| compound | symmetry | case | theory | volume [Å³/atom] |
|---|---|---|---|---|
| Si₂GeN₄ | P1 | under uniaxial strain of +1% in the [010] direction | GFN1-xTB (tight binding) | 12 |